{"formula": "diamond cubic Si", "sg": "Fd-3m", "case": "N on Si's site next to interstitial C, charge -1, C1 symmetry, local vibrational mode: the highest of 5", "xc": "r²SCAN", "harmonic vibrational wavenumber [cm-1]": 848, "harmonic mode frequency ω (64-site supercell, Brillouin zone sampled at one point) [cm-1]": 864, "harmonic wavenumber after ¹⁴N → ¹⁵N isotopic substitution at the defect N atom [cm-1]": 826}
{"formula": "hydroxylated (101) face of α-cristobalite SiO2 with 4.9 OH nm⁻² present as single silanols", "case": "band of the Si-O stretch of OH bonded to Si (mixed with the motion of the slab's own bonds; 2 modes per cell) at the reacting site after the step Hf-O-H* + SiCl4 → Hf-O-SiCl3* + HCl (earlier: HfCl4 binds at O-H and loses Cl as HCl, then H2O replaces the grafted group's Cl with OH, releasing HCl (three times)), 1.6 nm² cell", "xc": "r2SCAN+rVV10", "remark": "such values missed their lab check in r2SCAN+rVV10; the product may have lower forms", "intensity-weighted band center in the harmonic approximation [cm-1]": 956, "harmonic frequency ω of the deuterated analog (D for H) [cm-1]": 953}
{"formula": "β-N4Si3", "case": "complex formed by Si on the N site and the H interstitial (Si(N)–H(i)), charge 0, C1 but nearly Cs symmetry, local vibrational mode: the 2nd highest of 2, a bend or wag of H across its bond to Si, in a phonon gap", "xc": "RPBE at r2SCAN's lattice", "remark": "its lab check passed, but had no case like this", "harmonic vibrational wavenumber [cm-1]": 794}
{"formula": "monoclinic HfO2", "case": "B interstitial (B(i)), charge +1, C1 symmetry, local vibrational mode: the 2nd highest of 2, an asymmetric O-B-O stretch", "xc": "HSE06 at r2SCAN's lattice", "remark": "its lab check passed, but had no case like this", "harmonic vibrational wavenumber [cm-1]": 1037}
{"formula": "4H-SiC", "sg": "P63mc", "case": "interstitial F next to interstitial F, 4H polytype, charge 0, C1 symmetry, local vibrational mode: the 2nd highest of 2, in a phonon gap", "xc": "HSE06 at r2SCAN's lattice", "remark": "its lab check passed, but had no case like this", "harmonic vibrational wavenumber [cm-1]": 676}
{"formula": "hydroxylated α-Al2O3(0001) surface with 15.3 bridging OH groups per nm²", "case": "band of the O-H stretch of weakly hydrogen-bonded OH bonded to two Al (mixed with the O-H stretch of hydrogen-bonded OH bonded to two Al; one mode per cell) at the reacting site after the step O-H* + MoF6 → O-MoF5* + HF, 1.4 nm² cell", "xc": "r2SCAN+rVV10", "remark": "such values missed their lab check in r2SCAN+rVV10; the product may have lower forms", "ω_harm [cm-1]": 3796, "harmonic frequency ω of the deuterated analog (D for H) [cm-1]": 2763}
{"formula": "β-Ga2O3", "sg": "C2/m", "case": "complex formed by C at the O position and Zn at the Ga position (C(O)–Zn(Ga)), charge +3, at a 4-fold site of Ga and a 3-fold site of O, C1 symmetry, local vibrational mode: the 2nd highest of 3", "xc": "RPBE at r2SCAN's lattice", "remark": "its lab check passed, but had no case like this", "harmonic vibrational wavenumber [cm-1]": 1321}
{"formula": "otherwise H-covered Ge(001)-2×1", "case": "band of the antisymmetric deformation of GeH3 bonded to Ge (2 modes per cell) at the reacting site before the step GeH3* → GeH* + H2(g) (at the two atoms of one dimer (Ge-GeH3 and Ge-H)), 2.6 nm² cell", "xc": "r2SCAN+rVV10", "intensity-weighted band center in the harmonic approximation [cm-1]": 877, "harmonic frequency ω of the deuterated analog (D for H) [cm-1]": 623}
{"formula": "GaInO4Zn", "sg": "P2/m", "case": "complex formed by Si at the Ga position and a native O interstitial (Si(Ga)–O(i)), Ga and Zn ordered in rows, charge -1, C1 symmetry, local vibrational mode: the 2nd highest of 4", "xc": "RPBE at r2SCAN's lattice", "remark": "its lab check passed, but had no case like this", "harmonic vibrational wavenumber [cm-1]": 890}